Calculations on the (11-20) ZrAuGa surface (#187) (6.5 Å film) with DFT-HSE06 yield a density of states within about 0.2 eV of the Fermi level of 0.525 states/eV per atom. Calculations on the (001) Hf6CuZn5 surface (#71) (6.9 Å film) with DFT-PBEsol yield a surface energy of 1.92 J/m2. Calculations on Ag_{In} in Ti5In2Bi (#139) (1 in 8) with DFT-PBEsol yield a density of states within about 0.4 eV of the Fermi level of 1.048 states/eV per atom. With vdW-DF3-opt1, we obtain for Si substituting for Bi in Pd2AuBi (Fm-3m) (1 in 8) (remark: doubtful: it includes the strain energy of another functional's geometry) a substitution energy of -0.58 eV. Calculations on the (11-20) NiPt surface (#156) (8.0 Å film) with DFT-r2SCAN yield a surface energy of 2.17 J/m2. With DFT-r2SCAN, we obtain for Hf_{Ta} in TaO2F (#74) (1 in 8) a lattice constant a of 5.642 Å, a lattice constant b of 7.721 Å, a lattice constant c of 5.654 Å, a mean distance from the doped site to its 6 nearest neighbours of 2.034 Å and a change in volume per atom of 1.495 %. Calculations on neutral V_{Hf} (site 1 of 2) in Hf4MoC3N2 (#166) (30-atom cell) with r²SCAN+D3(BJ)-ATM+SOC yield a density of states within about 0.4 eV of the Fermi level of 0.214 states/eV per atom. Calculations on Bi substituting for Cu in stannite Cu2HgGeS4 (I-42m) (1 in 8) with DFT-r2SCAN (remark: doubtful) yield a substitution energy of 3.25 eV. With DFT-HSE06, we obtain for hexagonal Y2O3 (#164) a lattice constant a of 3.644 Å and a lattice constant c of 5.839 Å. Calculations on Fe5Ni6Ge (Immm) with DFT-PBEsol yield a volume of 10.9 Å³/atom. Calculations on Y2Zn2Al (#127) with PET-MAD-S 1.6 (machine-learned potential) yield a formation energy of -0.46 eV/atom. Calculations on Lu_{Sr} in Sr-åkermanite (Sr2MgSi2O7) (1 in 8) with DFT-r2SCAN (remark: doubtful) yield a substitution energy of 2.23 eV. With DFT-PBEsol, we obtain for a neutral Rb vacancy in Rb2ScInCl6 (R-3) (30-atom cell, from the pure elements) a formation energy of 3.83 eV. Calculations on Sc2AsSe (#166) with DFT-PBEsol yield a bulk modulus of 90 GPa. With DFT-HSE06, we obtain for neutral B_{i} in Hf2Ta3VC6 (#12) (36-atom cell, from the pure elements) (remark: doubtful: it includes the strain energy of another functional's geometry) a formation energy of 2.33 eV. Calculations on Al3BAs4 (Cm) with DFT-PBEsol yield a shear modulus (Hill average) of 47.39 GPa, a Young's modulus (Hill average) of 119.0 GPa, a Poisson's ratio (Hill average) of 0.256, a Vickers hardness (empirical estimate) of 7.155 GPa, a longitudinal speed of sound in a polycrystal of 6.029 km/s and a transverse speed of sound in a polycrystal of 3.452 km/s. With DFT-HSE06, we obtain for CaInO2Cl (C2/m) a computed smallest direct gap of 4.601 eV. Calculations on neutral V_{Al} in FeAlSi (#107) (27-atom cell, from the pure elements) with DFT-HSE06 (remark: doubtful: it includes the strain energy of another functional's geometry) yield a formation energy of 1.75 eV. Calculations on SnHgS2 (#164) with DFT (LDA) yield a computed band gap of 0.21 eV. Calculations on Sr2Pd3 (#64) with r²SCAN+D3(BJ)-ATM yield a density of states within about 0.2 eV of the Fermi level of 0.231 states/eV per atom. Calculations on neutral V_{N} (site 2 of 5) in Nb5WCN5 (#8) (36-atom cell) with DFT-r2SCAN yield a density of states within about 0.4 eV of the Fermi level of 0.240 states/eV per atom. With DFT-HSE06, we obtain for the (001) SrSeO4 surface (#88) (12.1 Å film) a computed band gap of 5.78 eV. Calculations on UGeTe (#139) with DFT-r2SCAN yield a density of states within about 0.4 eV of the Fermi level of 1.040 states/eV per atom, a spin polarisation near the Fermi level of 72.42 % and a largest spin moment on one atom of 2.120 μB. Measurements on it find an ordered moment of 1.5 μB (UGeTe type, for U). Calculations on Zr_{Sc} (next to 5 Cl and 1 Co) in Sc7CoCl12 (#148) (1 in 14) with DFT-r2SCAN yield a net spin moment of the cell of 1 μB and a largest spin moment on one atom of 0.434 μB. With DFT-HSE06, we obtain for Sr7H12Br2 (#174) a computed widest gap near the Fermi level of 4.780 eV and a computed gap between filled and empty levels of 4.780 eV. Calculations on Cu6Zn (#148) with DFT-PBEsol yield a density of states within about 0.4 eV of the Fermi level of 0.303 states/eV per atom. Calculations on the (10-10) surface of MgScS2 (R-3m) (10.4 Å film) with HSEsol yield a computed band gap of 0.00 eV. Calculations on the (110) RuCo4Al5 surface (#123) (8.1 Å film) with PET-OMat-S (machine-learned potential) yield a surface energy of 2.08 J/m2. Calculations on Au3In4Sn2 (#164) with DFT-r2SCAN yield a lattice constant a of 4.715 Å and a lattice constant c of 11.32 Å. Calculations on Ca_{Ta} in 2H-TaSe2 (#194) (1 in 8) with rVV10 yield a density of states within about 0.4 eV of the Fermi level of 0.616 states/eV per atom. With r²SCAN+SOC, we obtain for neutral V_{C} (site 2 of 4) in WSi5C6 (#25) (48-atom cell, from the pure elements) (remark: doubtful: it includes the strain energy of another functional's geometry) a formation energy of 4.16 eV. With BEEF-vdW, we obtain for W_{Ta} in 1:2 ordered perovskite Ba3CoTa2O9 (1 in 4) a computed gap between filled and empty levels of 0.000 eV.